First-principles data

La2CuAu3Zn4 (P-4m2)
functional: r²SCAN
imaginary part of the dielectric constant due to interband transitions at 3 eV: 5.8
imaginary part of the dielectric constant due to interband transitions at 5 eV: 7.3

Np₂Se₅ (P4₂/nmc)
functional: r²SCAN
imaginary part of the dielectric constant due to interband transitions at 0.5 eV: 25
imaginary part of the dielectric constant due to interband transitions at 0.75 eV: 14
imaginary part of the dielectric constant due to interband transitions at 1 eV: 14
imaginary part of the dielectric constant due to interband transitions at 1.25 eV: 12
imaginary part of the dielectric constant due to interband transitions at 1.5 eV: 7.9
imaginary part of the dielectric constant due to interband transitions at 2 eV: 3.7